Computed values

r²SCAN on PBEsol geometries gives random substitution of titanium by rhodium in TiSi$_{2}$ (titanium disilicide) (space group Fddd) (c = 2.9/100 per lattice site, or 9% relative to Ti sites only) an approx. Ti share of PDOS(E$_{F}$) of 74 %, an approx. Si share of PDOS(E$_{F}$) of 18 % and an approx. Rh share of PDOS(E$_{F}$) of 8 %.
r²SCAN on PBEsol geometries predicts that random substitution of tantalum by zinc in Ta (tantalum) (space group Im$\bar{3}$m) (6.0 defects per 100 lattice sites) has an approx. Ta share of PDOS(E$_{F}$) of 99 % and an approx. Zn share of PDOS(E$_{F}$) of 1 %.
r²SCAN on PBEsol geometries predicts that random substitution of aluminum by antimony in Al$_{3}$Sc (scandium trialuminide) (space group Pm$\bar{3}$m) (c = 2.9/100 per lattice site, or 4% relative to Al sites only) has an approx. Sc share of PDOS(E$_{F}$) of 66 %, an approx. Al share of PDOS(E$_{F}$) of 31 % and an approx. Sb share of PDOS(E$_{F}$) of 3 %.